DFT results

Crystal  Space group  System  Theory  Average volume per atom [Å³ per atom]
SnGe (tin germanide)  R$\bar{3}$m, No. 166  under uniaxial strain of +2.25% in the [11$\bar{2}$0] direction  DFT-PBE  30.3